Calculated properties

crystal; symmetry; system; method; remark; result
triclinic CoRhSbAs3; P-1, triclinic; without spin polarization; r2SCAN+rVV10; -; "crystallographic density Dx 8.10 g/cc; cohesive energy (E_coh) 4.20 eV/atom"
monoclinic CoTi3Se6S2; C2/m, monoclinic; -; r2SCAN+rVV10; -; mean atomic volume 20.4 Å³ per atom
cubic MoIrAl3; Fm-3m, cubic; -; DFT (r2SCAN); the magnetic order is undecided; "largest atom-resolved magnetic moment 0.90 μ_B; volume magnetization μ0M 0.18 T; Fermi-level spin polarization magnitude 17 %; energy gain of the FM state over the most stable alternative spin configuration 1 meV per magnetic atom"
orthorhombic ZnGaAlAs2Se (010) surface; Pmn21, orthorhombic; -; DFT (r2SCAN); -; E_vac − E_VBM 5.08 eV
trigonal AgSb3Te2; P-3m1, trigonal; -; r2SCAN+rVV10; -; bulk modulus B 61 GPa
monoclinic WSi2O7; C2, monoclinic; -; r2SCAN+rVV10; -; net spin moment 0.00 Bohr magnetons per atom
Zn2MoTc2N6; Cm; -; DFT (r2SCAN); -; bulk modulus B 236 GPa
monoclinic Be2(NO3)3F; C2, monoclinic; -; hybrid DFT (HSE06); -; theoretical band gap Eg 5.70 eV
Zr2Ta2Mn3; P6/mmm; double counting: fixed, kelvin: 600; r2SCAN+DMFT at 600 K with a fixed double counting, paramagnetic; -; charge gap of the paramagnetic DMFT solution 0.0 eV
monoclinic Ge3Se4; Pm, monoclinic; -; r2SCAN+rVV10; -; E_form -0.17 eV/atom
hexagonal CeICl; P63mc, hexagonal; -; r2SCAN+U; -; "maximum altermagnetic spin splitting 0.00 eV; avg. altermagnetic splitting ΔE_avg 0.000 eV; E(lowest non-altermagnetic order) − E(lowest altermagnetic order) 0.2 meV per magnetic atom"
triclinic In3WO6; P-1, triclinic; -; r2SCAN+U; -; "shear elastic modulus 60 GPa; tensile modulus 161 GPa"